## orthorhombic Ir7 Nb5 in Pmm2, Ag substituting for Ir (site 5 of 5), 1 out of 14
HSEsol results
DOS within ~0.4 eV of EF: 0.647 states/eV per atom

## orthorhombic Ca2 S4 Sn1 in Pbam, neutral Sn monovacancy, 28-atom host supercell
DFT (r2SCAN) results
calculated largest eigenvalue gap in the neighborhood of the Fermi level: 0.650 eV
calculated energy separation between the highest filled and lowest empty states: 0.000 eV
measured: undoped Ca2 S4 Sn1 (orthorhombic): band gap = 2.32 eV